{"formula": "Cu3AsS4", "sg": "P-43m", "case": "Ni substituting for Cu, 1 in 12", "xc": "r2SCAN", "lattice constant a [Å]": 5.254, "mean distance from the doped site to its 4 nearest neighbours [Å]": 2.177, "change in volume per atom [%]": -0.330}
{"formula": "Sb4Se3", "sg": "R-3m", "xc": "r²SCAN+D3(BJ)", "lattice constant a [Å]": 4.117, "lattice constant c [Å]": 80.86}
{"formula": "Pd9ZrCa2", "sg": "P4/mmm", "case": "Pt replacing Pd (Pt_Pd) (site 3 of 4), substituted fraction x = 1/18", "xc": "r2SCAN", "lattice constant a [Å]": 4.057, "lattice constant c [Å]": 12.19, "mean distance from the doped site to its 12 nearest neighbours [Å]": 2.895, "change in volume per atom [%]": -0.088}
{"formula": "MoMnFeAl", "sg": "F-43m", "case": "Cd substituting for Mn, 1 in 8", "xc": "r2SCAN", "lattice constant a [Å]": 5.863, "mean distance from the doped site to its 8 nearest neighbours [Å]": 2.636, "change in volume per atom [%]": 2.451}
{"formula": "Al4Ga3AgCa2", "sg": "C222", "xc": "r2SCAN", "lattice constant a [Å]": 5.996, "lattice constant b [Å]": 5.998, "lattice constant c [Å]": 11.10}
{"formula": "ZnPt3Sr2Ge4", "sg": "C222", "case": "In replacing Ge (In_Ge) (site 3 of 3), substituted fraction x = 1/12", "xc": "r2SCAN", "lattice constant a [Å]": 6.292, "lattice constant b [Å]": 6.236, "lattice constant c [Å]": 10.24, "mean distance from the doped site to its 5 nearest neighbours [Å]": 2.802, "change in volume per atom [%]": 1.683}
{"formula": "PdGeSe3", "sg": "C2/m", "case": "Si replacing Ge (Si_Ge), substituted fraction x = 1/6", "xc": "r²SCAN+rVV10", "lattice constant a [Å]": 14.74, "lattice constant b [Å]": 3.625, "lattice constant c [Å]": 9.485, "mean distance from the doped site to its 4 nearest neighbours [Å]": 2.291, "change in volume per atom [%]": -0.275}
{"formula": "AgCNS", "sg": "Pnnm", "case": "Se replacing N (Se_N), 25% Se substitution", "xc": "HSE06", "lattice constant a [Å]": 7.460, "lattice constant b [Å]": 11.89, "lattice constant c [Å]": 4.207, "mean distance from the doped site to its nearest neighbour [Å]": 1.751, "change in volume per atom [%]": 5.659}
{"formula": "CuBaAsS4", "sg": "I-4", "xc": "r2SCAN", "lattice constant a [Å]": 6.883, "lattice constant c [Å]": 7.990}
{"formula": "ScZr4In", "sg": "C2/m", "case": "Nb substituting for Sc, 1 in 6", "xc": "r2SCAN", "lattice constant a [Å]": 4.419, "lattice constant b [Å]": 14.10, "lattice constant c [Å]": 4.382, "mean distance from the doped site to its 12 nearest neighbours [Å]": 3.156, "change in volume per atom [%]": -1.217}
{"formula": "PtCaSb", "sg": "Pnma", "xc": "r2SCAN", "lattice constant a [Å]": 7.392, "lattice constant b [Å]": 4.589, "lattice constant c [Å]": 7.904}
{"formula": "RbCl", "sg": "R3m", "case": "Se replacing Cl (Se_Cl) (site 2 of 2), substituted fraction x = 1/14", "xc": "HSE06", "lattice constant a [Å]": 4.649, "lattice constant c [Å]": 24.04, "mean distance from the doped site to its 6 nearest neighbours [Å]": 3.448, "change in volume per atom [%]": 1.604}
{"formula": "In4Pd5Pt4", "sg": "P-1", "case": "Pb replacing In (Pb_In) (site 2 of 2), substituted fraction x = 1/8", "xc": "r2SCAN", "lattice constant a [Å]": 4.110, "lattice constant b [Å]": 7.554, "lattice constant c [Å]": 7.518, "mean distance from the doped site to its 12 nearest neighbours [Å]": 2.916, "change in volume per atom [%]": 1.103}
{"formula": "Al6GaNP6", "sg": "Cm", "case": "As replacing P (As_P) (site 5 of 6), substituted fraction x = 1/18", "xc": "r2SCAN", "lattice constant a [Å]": 16.27, "lattice constant b [Å]": 3.770, "lattice constant c [Å]": 9.225, "mean distance from the doped site to its 4 nearest neighbours [Å]": 2.418, "change in volume per atom [%]": 0.526}
{"formula": "HfSi2", "sg": "C2/c", "case": "Nb replacing Si (Nb_Si) (next to 4 Hf and 4 Si), substituted fraction x = 1/20", "xc": "r2SCAN", "lattice constant a [Å]": 3.768, "lattice constant b [Å]": 14.28, "lattice constant c [Å]": 3.652, "mean distance from the doped site to its 8 nearest neighbours [Å]": 2.775, "change in volume per atom [%]": 1.183}
{"formula": "Zr5K4O12", "sg": "P-3m1", "case": "Ba replacing K (Ba_K) (site 2 of 2), substituted fraction x = 1/8", "xc": "r2SCAN", "lattice constant a [Å]": 5.835, "lattice constant c [Å]": 10.46, "mean distance from the doped site to its 9 nearest neighbours [Å]": 2.939, "change in volume per atom [%]": 0.145}